{"compound": "FeNi2B", "space_group": "Pnma, No. 62", "system": "+1% (001) biaxial strain", "method": "TM", "density of states within about 0.4 eV of the Fermi level [states/eV per atom]": 0.703, "spin polarisation near the Fermi level [%]": -45.85, "largest spin moment on one atom [μB]": 2.449}
{"compound": "ordered Cs3Ta0.5Nb0.5S4", "space_group": "P-43m, No. 215", "method": "DFT (r2SCAN)", "volume [Å³/atom]": 37.7}
{"compound": "Ni3Rh3Al2", "space_group": "Pmmm, No. 47", "method": "MACE-MPA-0 (machine-learned potential)", "formation energy [eV/atom]": -0.47}
{"compound": "Ba3ZnP2O", "space_group": "P4/mmm", "method": "B1WC", "theoretical smallest direct gap [eV]": 1.328}
{"compound": "GeZr3SnO10", "space_group": "R3m", "method": "DFT (r2SCAN)", "density [g/cm³]": 6.524, "mean distance to the nearest neighbour [Å]": 2.126, "lattice constant a [Å]": 3.581, "lattice constant c [Å]": 42.98, "mean distance from the Ge site to its 8 nearest neighbours [Å]": 2.094}
{"compound": "Pt4Pd5", "space_group": "I4/mmm, No. 139", "system": "under 4 GPa pressure", "method": "DFT (PBEsol)", "theoretical band gap [eV]": 0.00}
{"compound": "ordered In0.8Al0.2P0.8Sb0.2", "space_group": "Imm2, No. 44", "method": "GFN1-xTB (tight binding)", "remark": "without LO-TO splitting", "highest zone-center phonon [cm-1]": 368}
{"compound": "NaC9H7O7", "space_group": "P-1", "system": "-0.5% uniaxial strain along [001]", "method": "DD-r²SCANH", "theoretical band gap [eV]": 6.17}
{"compound": "YScTl2Se4", "space_group": "P2/m, No. 10", "method": "MS1", "formation energy [eV/atom]": -1.38}
{"compound": "Sn2HfS4Se2", "space_group": "C2/m", "system": "on the lattice of Sn2PtS4Se2", "method": "HSE06+D3(BJ)", "theoretical band gap [eV]": 0.74}
{"compound": "Pd2PtNi5", "space_group": "Cmmm", "method": "BEEF-vdW", "density of states within about 0.2 eV of the Fermi level [states/eV per atom]": 1.580, "spin polarisation near the Fermi level [%]": -76.20, "largest spin moment on one atom [μB]": 0.771}
{"compound": "TaNiGa", "space_group": "P-62m, No. 189", "system": "-1% (0001) biaxial strain", "method": "DFT (r2SCAN)", "strain normal to the (0001) plane [%]": 1.262}
{"compound": "Nb2Co3Mo", "space_group": "R-3m, No. 166", "method": "DFT (PBEsol)", "lowest optical phonon at the zone centre (negative if imaginary) [cm⁻¹]": 83.26}
{"compound": "HfZr2PtSe8", "space_group": "P1, No. 1", "method": "PET-OMat-S+D3(BJ) (machine-learned potential)", "formation energy [eV/atom]": -1.05}
{"compound": "Ag2CdGeTe3S", "space_group": "P1, No. 1", "system": "P1 chemical order, 67% hetero-pairs", "method": "hybrid DFT (HSE06)", "volume [Å³/atom]": 29.9}
{"compound": "Hf2Ti2BiSb", "space_group": "I4mm, No. 107", "method": "DFT (PBEsol)", "density [g/cm³]": 10.73, "mean distance to the nearest neighbour [Å]": 2.839, "lattice constant a [Å]": 3.954, "lattice constant c [Å]": 15.51, "mean distance from the Hf site to its 5 nearest neighbours [Å]": 2.904}